## SrLa2Au6 (P6/mmm)
r2SCAN meta-GGA results
interband ε2 at 0.5 eV: 48
interband ε2 at 0.75 eV: 35
interband ε2 at 1 eV: 24
interband ε2 at 1.25 eV: 19
interband ε2 at 1.5 eV: 17
interband ε2 at 2 eV: 8.6

## Zr3CSb (Cmcm)
r2SCAN meta-GGA results
Fermi-level density of states g(EF) in the presence of SOC: 0.45 per eV per atom

## CuHg2GaSe4 (I-4)
HSE06 + SOC results
largest principal hole effective mass: 0.68 m₀
m*_DOS,h: 0.95 m₀
effective density of states for holes at room temperature: 2.3e+19 per cm³

## Ti₂Nb₆Rh (C2/m, No. 12)
r2SCAN meta-GGA results
unscreened free-electron (Drude) plasma energy: 4.12 eV
lowest of the three principal unscreened plasma energies: 3.89 eV
lowest plasmon energy: 20.27 eV
quasi-static Q_LSPR (−ε1/ε2) at 633 nm: 0.30
solar absorptance of an opaque sample: 31 %
luminous transmittance T_lum for a 10 nm thin film: 16 %